diamond (C), substitutional sulfur impurity (SC), charge +1, spin 1/2, about C3v symmetry, nucleus: C with 3 C at 1.52 to 1.53 Å and 1 S at 1.82 Å, 1.82 Å from the atom with the most spin by hybrid DFT (HSE06) => principal ¹³C hyperfine coupling constant of smallest magnitude 170 MHz, ¹³C hyperfine tensor eigenvalue with the second-largest absolute value 170 MHz, largest-magnitude principal value of the ¹³C hyperfine tensor 220 MHz, core-polarization contribution to the ¹³C isotropic hyperfine coupling constant -16.5 MHz